Calculated properties

lanthanum-doped wurtzite Al₀.₆₇Sc₀.₃₃N (16.7% of cation sites) ((0001) film, biaxial strain ε = +1%, one quasi-random cation arrangement in an Al₂₄Sc₁₆La₈N₄₈ cell) was studied in r²SCAN+rVV10, where its V/N_cation equals 26.29 Å^3, its c/a ratio equals 1.477, its mean internal coordinate u equals 0.4051 and its mean biaxial stress (tension positive) equals 1.9 GPa.
Within r²SCAN+rVV10, wurtzite GaN with Y on 4.17% of the cation sites (stress-free, one quasi-random Ga46Y2N48 cell) (remark: not checked against measurements) is found to have an a-axis lattice parameter of 3.202 angstrom and a lattice parameter c of 5.199 angstrom.